Calculated properties

Formula; Case; Functional; Remark; log k_b (base 10, backward reaction, s⁻¹) at 250 °C; log10 of the probability of reaction per gas-surface collision at 250 °C
bare W(110); "reaction Mo(CO)6 → Mo(CO)5* + CO* at a full inhibitor layer of trichloro(propyl)silane (bound by Si(nPr)Cl3 → SiC3H7* + 3 Cl*; 1.3 per nm²), less one molecule per cell,, 1.48 nm² cell, gas at 10 Pa"; transition-state theory on rev-vdW-DF2//r2SCAN+rVV10; "not checked against measurements; from a constrained structure, not a true saddle; with estimated vibrations"; 12.6; 0.0
clean (0001) facet of Ru; "reaction C4H9S* + NH3 → BuSH + NH2* at a full inhibitor layer of butanethiol (bound by BuSH → C4H9S* + ½ H2; 5.7 per nm²), in-plane cell area 1.57 nm², pressure of the gas 10 Pa"; transition-state theory on r2SCAN+rVV10; "this method missed its lab check on layers' densities and losses; a higher saddle may lie on the way"; 10.3; -15.5